Calculations on MgYb2Si2 (space group P4/mbm) with DFT (r2SCAN) yield a 11 component of the elastic stiffness tensor in Voigt notation of 112 GPa, a 12 component of the elastic stiffness tensor in Voigt notation of 30.0 GPa, a 13 component of the elastic stiffness tensor in Voigt notation of 43.3 GPa, a 33 component of the elastic stiffness tensor in Voigt notation of 103 GPa, a 44 component of the elastic stiffness tensor in Voigt notation of 67.4 GPa and a 66 component of the elastic stiffness tensor in Voigt notation of 68.5 GPa.

Calculations on GaAg3La (space group Cm) with DFT (r2SCAN) yield a width of the hyperbolic frequency range of 0.00 eV and a mean imaginary dielectric constant ε₂ due to interband transitions at wavelengths of 800 to 2500 nm of 49.

Calculations on La4C2S (space group R-3m) with r²SCAN+rVV10 yield a 11 component of the elastic stiffness tensor in Voigt notation of 99.8 GPa, a 12 component of the elastic stiffness tensor in Voigt notation of 36.7 GPa, a 13 component of the elastic stiffness tensor in Voigt notation of 19.4 GPa, a 33 component of the elastic stiffness tensor in Voigt notation of 73.1 GPa, a 44 component of the elastic stiffness tensor in Voigt notation of -0.3 GPa and a 14 component of the elastic stiffness tensor in Voigt notation of 0.6 GPa.

With hybrid DFT (HSE06), we obtain for AgFr5Sb2 (space group R-3m) a theoretical E_gap of 0.83 eV.

Calculations on Pt6RhCo (space group P4/mmm) with DFT (r2SCAN) yield a resistivity–mean free path product along the worst axis of 7.53 ×10⁻¹⁶ Ω m² and a transport spin polarization P_t of 5 %.

With r²SCAN+SOC, we obtain for Sr3Cu2Sc2O5Se2 (space group I4/mmm) a hole-band spin splitting of 0.00 meV, a valence-band spin-splitting strength α_v of 0.00 eV Å, a spin splitting Δ_CB of 0.00 meV and a spin-splitting parameter α of the conduction band of 0.00 eV Å.

Calculations on Ta2CuLaO7Cl (space group P4/mmm) with DFT (r2SCAN) yield an average net Bader charge per La atom of 2.20 e, an average net Bader charge per Cu atom of 1.22 e, an average net Bader charge per Ta atom of 3.01 e, an average net Bader charge per O atom of -1.26 e and an average net Bader charge per Cl atom of -0.61 e.

Calculations on ZnNi5Mn4 (space group P4/mmm) with r²SCAN+SOC yield a magnetic polarization J (spin only) of 1.86 T.

Calculations on CsRbB2Br8 (space group P-3) with r²SCAN+rVV10 yield an average net Bader charge per Cs atom of 0.87 e, an average net Bader charge per Rb atom of 0.86 e, an average net Bader charge per B atom of 1.52 e and an average net Bader charge per Br atom of -0.60 e.

Calculations on Al2SbP (space group I-42d) with r²SCAN+rVV10 yield a NN Al–P separation of 2.39 Å and a NN Al–Sb separation of 2.65 Å.

With DFT (r2SCAN), we obtain for PdV3 (space group Cmmm) a V 3d PDOS per atom integrated over occupied states of 3.9, a normalized first moment of the occupied V 3d projected density of states about E_F of -1.60 eV, a Pd 4d PDOS per atom integrated over occupied states of 9.2 and a normalized first moment of the occupied Pd 4d projected density of states about E_F of -3.72 eV.

Calculations on Au2Ag6Pd (space group C2/m) with DFT (r2SCAN) yield an imaginary part of the interband dielectric function at 0.5 eV of 60, an imaginary part of the interband dielectric function at 0.75 eV of 21, an imaginary part of the interband dielectric function at 1 eV of 8.5, an imaginary part of the interband dielectric function at 1.25 eV of 4.7, an imaginary part of the interband dielectric function at 1.5 eV of 4.2 and an imaginary part of the interband dielectric function at 2 eV of 6.3.

With DFT (r2SCAN), we obtain for Zr3CoIr2ZnAl2 (space group Amm2) a Bader volume averaged over Zr sites of 13.5 Å3, a Bader volume averaged over Co sites of 22.2 Å3, a Bader volume averaged over Ir sites of 26.9 Å3, a Bader volume averaged over Zn sites of 15.1 Å3 and a Bader volume averaged over Al sites of 9.2 Å3.

With r²SCAN+U, we obtain for CoZnSi2O6 (space group C2/c) a NN Si–O separation of 1.61 Å, a NN Zn–O separation of 1.92 Å and a NN Co–O separation of 2.04 Å.

With hybrid DFT (HSE06), we obtain for RbTlBeCl4 (space group P21/m) a theoretical direct gap E_g^dir of 5.84 eV, a theoretical electronic band gap E_g with SOC included of 5.34 eV and a theoretical lowest direct bandgap including spin-orbit interaction of 5.38 eV.

Calculations on Ir3CaGe7 (space group R-3c) with DFT (r2SCAN) yield an Ir 5d PDOS per atom integrated over occupied states of 8.1, a normalized first moment of the occupied Ir 5d projected density of states about E_F of -3.09 eV, a Ge 4s PDOS per atom integrated over occupied states of 1.5, a normalized first moment of the occupied Ge 4s projected density of states about E_F of -8.56 eV, a Ge 4p PDOS per atom integrated over occupied states of 2.7 and a normalized first moment of the occupied Ge 4p projected density of states about E_F of -4.02 eV.

Calculations on CaLaMnCrO6 (space group Pc) with r²SCAN+U yield an absolute value of eQV_zz/h at the lanthanum nucleus of 46.6 MHz, a highest La NQR frequency of 9.58 MHz, a main component V_zz of the EFG tensor at Mn of -0.159 ×10²¹ V/m², a Mn quadrupolar asymmetry parameter η_Q of 0.83, an absolute value of eQV_zz/h at the manganese nucleus of 1.27 MHz and a highest Mn NQR frequency of 0.346 MHz.

Calculations on Ta4Nb2C5 (space group C2/m) with DFT (r2SCAN) yield a Bader volume averaged over Ta sites of 12.7 Å3, a Bader volume averaged over Nb sites of 12.3 Å3 and a Bader volume averaged over C sites of 11.5 Å3.

Calculations on Ir2NiBa (space group R-3m) with DFT (r2SCAN) yield an orbital-resolved DOS at E_F for Ba 5d (eV⁻¹ per Ba atom) of 0.059, an orbital-resolved DOS at E_F for Ni 3d (eV⁻¹ per Ni atom) of 0.83 and an orbital-resolved DOS at E_F for Ir 5d (eV⁻¹ per Ir atom) of 0.66.

With DFT (r2SCAN), we obtain for Cu2YLaO2Se2 (space group P4mm) an in-plane (ab) hole effective mass of 0.64 m0 and a hole eff. mass (c direction) of 3.0 m0.

Calculations on VU2Ba3O9 (space group P-3m1) with r²SCAN+U yield a main component V_zz of the EFG tensor at V of -0.162 ×10²¹ V/m², a V quadrupolar asymmetry parameter η_Q of 0.00, an absolute value of eQV_zz/h at the vanadium nucleus of 0.204 MHz and a highest V NQR frequency of 0.044 MHz.

With r²SCAN+rVV10, we obtain for InAgK2Cl6 (space group P2_1/c) a NN In–Cl separation of 2.52 Å, a NN Ag–Cl separation of 2.68 Å and a NN K–Cl separation of 3.11 Å.

With DFT (r2SCAN), we obtain for Hf2RhPd5 (space group Pbam) a resistivity–mean free path product along the worst axis of 21.3 ×10⁻¹⁶ Ω m².

With DFT (r2SCAN), we obtain for Al8Fe4Sr (space group I4/mmm) a color coordinate L* of 75, a color coordinate a* of 3, a CIELAB b* (+ yellow, − blue) of -3 and a CIELAB chroma C* of 4.